Simulation summary

r2SCAN gives a C dangling bond (backed by three Si, a C adatom over a second-layer C) with added H near the interface of SiO2 on the polar faces of 4H-SiC (model 2) (d = 0.4 Å into a-SiO$_2$ from interface 1, 4H-SiC(0001) Si face / a-SiO$_2$) (remark: one site in one model; a lower structure may be missing; the defect moves or rebonds away from this site; the same calculation in HSE06 missed its lab check) a binding energy (positive if bound) relative to interstitial H 7.2 Å into the 4H-SiC (Fermi level at the VBM of 4H-SiC) of 1.81 eV.